Co4Rh (I4/m, tetragonal), (110)-oriented surface, film thickness 7.9 Å by PBEsol → near-Fermi-level density of states (DOS, window half-width ≈ 0.2 eV) 1.288 states/eV per atom, DOS spin polarization near E_F -54.94 %, max. atomic spin moment m_s 1.960 Bohr magnetons
HfO8Sn2Zr (I-4, tetragonal) by revPBE → electron band mass 0.43 m₀
Ge2BiSbTe5 (P1), neutral Bi interstitial, 36-atom cell, from the pure elements by PBEsol → formation enthalpy 0.19 eV
niobium disulfide (P63/mmc, hexagonal), two-dimensional crystal, 3-layer slab by PBE+D3(BJ) → work function Φ 6.12 eV
Al4C5HfZr (R3m, rhombohedral) by rev-vdW-DF2 → near-Fermi-level density of states (DOS, window half-width ≈ 0.4 eV) 0.160 states/eV per atom
beta-Ag2Te (P21/c), (010) surface, 4.5 Å film by PBE → ⟨d_NN⟩ 2.733 Å, film thickness t from the outermost nuclear positions 3.430 Å, shortest interatomic distance 2.688 Å
CaB2H8 (P42/m) by HSE06@PBE → calculated width of the largest electronic gap close to E_F 6.574 eV, calculated energy gap between occupied and unoccupied states 6.574 eV
MoO6W (Pmn21, orthorhombic) by r2SCAN+rVV10 → V/N 12.3 Å^3/atom
SiSn, (100)-cut slab, roughly 11 Å in thickness, outermost Si sites occupied by Ge by PBE → ⟨d_NN⟩ 2.774 Å, thickness between the outermost atoms 8.535 Å, first-neighbor distance from a substitutional site to the film's host atoms 2.820 Å
ScInN2 (P4/mmm) by PBE (remark: doubtful: it includes the strain energy of another functional's geometry) → enthalpy of formation -0.72 eV per atom
S4Ta (P4/mcc, tetragonal) by WC → near-Fermi-level density of states (DOS, window half-width ≈ 0.4 eV) 0.232 states/eV per atom
NbS7SeTa3 (P3m1, trigonal), neutral vacancy on the S sublattice (site 6 of 7), 36 atoms per supercell by PBE+D3(BJ) → near-Fermi-level density of states (DOS, window half-width ≈ 0.4 eV) 0.589 states/eV per atom
ZrOS (P213), N substituting for O, 12.5% N by LDA (remark: doubtful) → net spin magnetic moment per cell 0.403 Bohr magnetons, max. atomic spin moment m_s 0.098 Bohr magnetons
CoGeNiSi (P21/m, monoclinic), (001)-oriented surface, film thickness 17.8 Å by PBE → work function Φ 4.43 eV
Co2Fe3Ti (Cmmm, orthorhombic), (100)-oriented surface, film thickness 4.0 Å by EAM (force field) → surface energy per unit area 1.78 J m-2
CuO2Sn (P4mm, tetragonal), two-dimensional crystal, thickness 1 layer by PBEsol+D3(BJ) (remark: doubtful) → near-Fermi-level density of states (DOS, window half-width ≈ 0.2 eV) 0.252 states/eV per atom
Pt2SSeTe2 (P3m1, trigonal) by r2SCAN+rVV10 → near-Fermi-level density of states (DOS, window half-width ≈ 0.4 eV) 0.262 states/eV per atom
Bi3Ge2SbTe8 (Pm, monoclinic), two-dimensional crystal, 2-layer slab by rev-vdW-DF2 (remark: doubtful) → cleavage energy E_cl 0.32 J m-2
boron arsenide (P-6m2, hexagonal), two-dimensional crystal, 3-layer slab by HSE06@PBE → CBM depth below vacuum 4.04 eV
FeB (I41/amd), (110) surface, 5.1 Å film by r2SCAN (remark: doubtful: it includes the strain energy of another functional's geometry) → surface energy per unit area 2.16 J m-2
CNNbW (Pmm2, orthorhombic), Hf atom occupying a W lattice site, biaxially strained by -4.5% in the ordered crystal's own (010) plane, 1 out of 8 by PBEsol → near-Fermi-level density of states (DOS, window half-width ≈ 0.4 eV) 0.201 states/eV per atom
wurtzite GaAs (P63mc), (11-20) surface, 10.0 Å film by HSE06@PBE → E_vac − E_VBM 5.45 eV [experiment: GaAs (F-43m): ionisation energy 5.4 eV]
IrNiSi2 (Pmc21, orthorhombic), (110)-oriented surface, film thickness 8.7 Å by PBE → surface energy per unit area 1.56 J m-2
Ge2O6Ti (C2, monoclinic) by MS2 (remark: doubtful: it includes the strain energy of another functional's geometry) → enthalpy of formation -2.07 eV per atom
HfNbO8Zr2 (Fmm2, orthorhombic), neutral Nb on the Zr site, 24-atom supercell, referenced to the pure elements by PBEsol → formation enthalpy 3.20 eV
ZrTiO4 (P2/c) by PBEsol → lattice parameter a 5.476 Å, cell parameter along the b axis 5.493 Å, c-axis lattice parameter 5.755 Å, density 4.407 g cm⁻³, ⟨d_NN⟩ 1.947 Å, cell angle beta (conventional cell) 117.9 degrees [experiment: ZrTiO4 (orthorhombic, Pbcn): density 5.15 g/cm³ (theoretical density from unit cell)]
MgZnTe2 (R3m), (11-20) surface, 6.6 Å film by PBEsol → E_vac − E_VBM 5.45 eV
GeN4SnZn2 (Pc, monoclinic), neutral vacancy on the N sublattice (site 1 of 4), 32-atom supercell, referenced to the pure elements by PET-OMat-S (machine-learned potential) → formation enthalpy 1.55 eV
Al4AsP3 (P-43m, cubic) by r2SCAN → V/N 21.0 Å^3/atom
chalcopyrite silver indium selenide (I-42d, tetragonal), (110)-oriented surface, film thickness 10.9 Å by PBEsol → CBM depth below vacuum 4.53 eV
CdSnTe4Tl2 (I-42m, tetragonal), (100)-oriented surface, film thickness 13.0 Å by r2SCAN+rVV10 (remark: doubtful: it includes the strain energy of another functional's geometry) → surface energy per unit area 0.30 J m-2
CrN3Ti2 (I4/mmm, tetragonal) by PET-OMat-S (machine-learned potential) → bulk modulus B 244 GPa